Computed values

TaNi2Si2 (I4/mmm), on the lattice of HfNi2Si2
functional: r2SCAN+rVV10
calculated band gap Eg: 0.00 eV

Ga3Al4P6Sb (R3m)
functional: HSEsol+SOC
remark: doubtful: the gap is so narrow that the bands may be crossed or inverted
calculated band gap Eg: 0.14 eV

TaTi3Mo4 (Pmmm)
functional: hybrid DFT (HSE06)
calculated band gap Eg: 0.00 eV

CsAlSeS (Ama2), -0.5% uniaxial strain along [001]
functional: hybrid DFT (HSE06)
calculated band gap Eg: 3.91 eV